{"formula": "Al4IrBaSi2", "sg": "P4/mmm, #123", "xc": "r²SCAN", "formation energy per atom [eV atom⁻¹]": -0.60}